DFT results

BaRuIrGe2 (I-4m2), (100) surface, 4.3 Å film
functional: TASK
remark: doubtful
density of states within about 0.2 eV of the Fermi level: 0.800 states/eV per atom

Ti2Ag3 (P4/nmm), (1 0 0) slab, 10.0 Å slab
functional: HSE06
computed band gap: 0.00 eV

Zn3CdSTe3 (R3m)
functional: Stillinger-Weber (force field)
transverse speed of sound in a polycrystal: 2.165 km/s
elastic Debye temperature: 239.4 K

M-type gadolinium tantalate
functional: r²SCAN
largest spin moment on one atom: 6.931 μB

Sr2Pd4As3 (I-4m2), (1 0 0) slab, 8.5 Å slab
functional: SCAN+rVV10
remark: doubtful
density of states within about 0.2 eV of the Fermi level: 0.464 states/eV per atom

PdPtCuAl (Fmmm)
functional: HSE06
bulk modulus: 184 GPa

TiNi2Al5 (I4/mmm), (1 0 0) slab, 9.8 Å slab
functional: SG4
work function: 4.45 eV

V5RuGe2 (P-4m2), iron replacing ruthenium (Fe_Ru), site fraction 1/4
functional: r²SCAN
density of states within about 0.4 eV of the Fermi level: 0.585 states/eV per atom

RbTmO2 (R-3m), (11-20) surface, 3.4 Å film
functional: PBEsol
mean distance to the nearest neighbour: 2.256 Å
distance between the film's outermost nuclei: 2.257 Å
shortest distance between two atoms: 2.075 Å

Al2O3 (P63/mmc), neutral Al vacancy (5-fold site), 40-atom cell, Al-rich
functional: GAM
formation energy: 9.87 eV

BaInTeO6 (P312), (11-20) surface, 10.9 Å film
functional: LDA
density of states within about 0.2 eV of the Fermi level: 1.184 states/eV per atom

Mo3Pd2N (P4_132), carbon replacing nitrogen (C_N), site fraction 1/4
functional: r²SCAN
substitution energy: 0.96 eV

MoTaAs3 (C2/m)
functional: HSE06
remark: doubtful: it includes the strain energy of another functional's geometry
formation energy: -0.37 eV per atom

Ti2FeIr (P4/mmm), neutral iron vacancy (V_Fe), simulation box of 32 atoms
functional: vdW-DF-cx
density of states within about 0.4 eV of the Fermi level: 0.789 states/eV per atom
spin polarisation near the Fermi level: 19.63 %
net spin moment of the cell: 2.462 μB
largest spin moment on one atom: 0.879 μB

Pd6Au2Ag (C2/m)
functional: optB88-vdW
density of states within about 0.4 eV of the Fermi level: 1.251 states/eV per atom

Pd3Ni7 (P-6m2)
functional: PBEsol+SOC
density of states within about 0.4 eV of the Fermi level: 1.656 states/eV per atom
largest spin moment on one atom: 0.743 μB
largest orbital moment on one atom, in size: 0.067 μB

Ca5Pb3 (P6_3/mcm), gallium replacing lead (Ga_Pb), site fraction 1/12
functional: PET-OMat-S (machine-learned potential)
substitution energy: 0.60 eV

V2FeGa (Ama2)
functional: PBEsol
formation energy: -0.29 eV per atom

zincblende cadmium telluride (F-43m), tin replacing tellurium (Sn_Te), site fraction 1/16
functional: r²SCAN
net spin moment of the cell: 2.001 μB
largest spin moment on one atom: 0.460 μB

beta-molybdenum digermanide
functional: LDA
density of states within about 0.4 eV of the Fermi level: 0.244 states/eV per atom

GaAlNSb (Cc), C substituting for N, 1 in 8
functional: MACE-MPA-0+D3(BJ) (machine-learned potential)
substitution energy: 1.89 eV

Ta3Os (P4/mmm)
functional: r²SCAN
volume: 16.9 Å³ per atom

Y8PTe4Se3 (R-3m), neutral tellurium-on-yttrium antisite (Te_Y) (next to 3 Se and 3 Te), simulation box of 32 atoms
functional: optPBE-vdW
density of states within about 0.4 eV of the Fermi level: 0.378 states/eV per atom

VHfTaC3 (P3m1), neutral hafnium vacancy (Vac_Hf), vs. pure elements, 24 atoms/cell
functional: rSCAN
remark: doubtful: it includes the strain energy of another functional's geometry
formation energy: 6.78 eV